Q: What does r2SCAN give for chlorine substituted for silicon at the Σ11 (113)[1-10] symmetrical tilt grain boundary in fluorite-structured CoSi2 (substituting on the most compressed Si site, one solute atom per 0.94 nm²) (remark: not checked against measurements; may not be fully relaxed)?
A: The E_seg relative to a substitutional site in bulk CoSi2 (negative if bound) is -0.18 eV.

Q: What does r2SCAN give for Ru on an interfacial Si site (coincidence interface, Si-terminated CoSi2(111) / Ti(0001)) (substituting on the most compressed Si site, one solute atom per 0.86 nm², matched at 7:12 surface cells, rotated by 10.9°, Ti strained by -2.2% and -2.2%) (remark: not checked against measurements; an idealized interface, with no sites tried inside the Ti; the partner has distorted; the host has moments that may be an artifact; the interface was relaxed in a higher electronic state; an atom of the other material was displaced; the solute relaxes over 1 Å off that site)?
A: The E_seg relative to a substitutional site in bulk CoSi2 (negative if bound) is -0.37 eV.

Task: estimate the r2SCAN result for C replacing Si at the CoSi2(111)/w-AlN(000-1) coincidence interface (Si-terminated CoSi2, N-terminated AlN) (substituting for Si 3.0 Å from the interface plane, one solute atom per 1.10 nm², matched at 9:13 surface cells, rotated by 13.9°, AlN strained by 0.7% and 0.7%) (remark: not checked against measurements; an idealized interface, with no sites tried inside the AlN; may depend strongly on the coverage).
Answer: E_seg relative to a substitutional site in bulk CoSi2 (negative if bound) -0.84 eV